First-principles data

Task: estimate the r²SCAN result for Li on Al's site next to interstitial H in wurtzite AlN [P63mc] (charge -1) (remark: such values missed their lab check).
Answer: N 1s E_B(defective) − E_B(pristine) in the initial-state picture for an atom 1.9 Å from the defect centre 0.25 eV, N 1s ΔBE (initial state, defective minus perfect crystal, 3-atom average at 2.1 Å from the defect center) -1.53 eV and N 1s E_B(defective) − E_B(pristine) in the initial-state picture for an atom 3.2 Å from the defect centre -0.36 eV